Simulation summary

- ordered MgS$_{0.5}$Se$_{0.5}$ in P$\bar{4}$m2, tetragonal, ε$_{biax}$ = -2% in the (001) plane: GGA-PBEsol static dielectric constant 6.9
- InGa$_5$N$_6$ in Cm, monoclinic: GGA-PBE mean electron effective mass 0.14 m_e
- In$_3$B$_3$P$_5$As in P3m1, trigonal, uniaxially strained by -1% along [0001]: GGA-PBE mean transverse strain 0.249 %
- TiAs in P6$_3$/mmc, hexagonal, ε$_{biax}$ = -2% in the (0001) plane: GGA-PBE theoretical band gap 0.00 eV
- TaTi3Si4 in Pmmm, +1.5% biaxial strain in the (001) plane: PET-MAD-S 1.6 (machine-learned potential) volume 15.0 Å³/atom
- GaAl5PAs5 in Cm: r2SCAN+D4 hole mass (harmonic mean over directions) 0.259 m_e
- GeSi$_2$O$_6$ in C222, orthorhombic, uniaxially strained by -1% along [100]: rigid-ion Morse (force field) volume 14.8 Å³/atom
- WSSe, two-dimensional crystal: DFT-LDA electron affinity 3.87 eV
- VNbO$_4$ in Cmmm, orthorhombic, uniaxially strained by +2.4% along [100]: GGA-PBEsol density of states within about 0.2 eV of the Fermi level 0.524 states/eV per atom, spin polarisation near the Fermi level 80.23 %, largest spin moment on one atom 1.446 μB, energy relative to the unstrained cell 8.310 meV/atom, uniaxial stress, positive in tension 10.65 GPa
- Mg$_2$GeSiO$_6$ in Cc, monoclinic, +3% shear deformation between [100] and [010]: rigid-ion Morse (force field) shear stress 0.853 GPa
- ZnMnSSe in R3m: GGA-PBEsol density 5.574 g/cm³, mean distance to the nearest neighbour 2.560 Å, lattice constant a 3.642 Å, lattice constant c 18.00 Å, mean distance from the Zn site to its 6 nearest neighbours 2.582 Å
- BaSrHfSnO6 in P42/mmc: GGA-PBEsol bulk modulus 164 GPa
- Ge$_3$Si$_2$C in I$\bar{4}$m2, tetragonal: SevenNet-l3i5 (machine-learned potential) shear modulus (Hill average) 33.25 GPa, Young's modulus (Hill average) 88.87 GPa, elastic constant C11 119.6 GPa, elastic constant C12 56.83 GPa, elastic constant C13 83.91 GPa, elastic constant C33 149.3 GPa
- SrSnO$_3$ in Imma, orthorhombic, ε$_{biax}$ = -1.5% in the (001) plane: HSE06@PBE theoretical band gap 3.61 eV; vs experimental value: unstrained SrSnO3 (perovskite, Pnma): optical gap = 4.06 eV
- La$_2$PbSnO$_6$ in P4/mmm, tetragonal: GGA-PBEsol formation energy -1.92 eV/atom
- Pd$_2$CoNiGe$_2$ in P$\bar{6}$m2, hexagonal: DFT-LDA density of states within about 0.2 eV of the Fermi level 0.592 states/eV per atom
- Ge$_3$STe$_2$ in I4/mmm, tetragonal: GGA-PBEsol formation energy -0.09 eV/atom
- ordered PtSn$_{0.5}$Si$_{0.5}$ in Pmn2$_1$, orthorhombic: r2SCAN+rVV10 theoretical band gap 0.00 eV
- WMo2ReTe8 in Pmm2: DFT-LDA density of states within about 0.4 eV of the Fermi level 0.236 states/eV per atom
- ordered Si$_{0.5}$Ge$_{0.5}$ in P3m1, trigonal: GGA-PBEsol volume 21.9 Å³/atom
- ordered Hf$_{0.5}$Ti$_{0.5}$C in P4/mmm, tetragonal: r2SCAN+rVV10 formation energy -1.06 eV/atom
- Ti$_2$NbN$_3$ in P$\bar{3}$m1, trigonal, ε$_{biax}$ = -1% in the (0001) plane: GGA-PBE lattice constant a 3.006 Å, lattice constant c 7.571 Å, density 6.465 g/cm³, mean distance to the nearest neighbour 2.129 Å, shortest distance from Nb to its first shell of neighbours 2.199 Å, longest distance from Nb to its first shell of neighbours 2.199 Å
- TaAg in Cmmm, orthorhombic: PET-OMat-S (machine-learned potential) lowest optical phonon at the zone centre (negative if imaginary) -32.70 cm⁻¹
- O3-CoLiO2, [0001] axis strained uniaxially by +1.5%: GGA-PBE lowest optical phonon at the zone centre (negative if imaginary) 209.4 cm⁻¹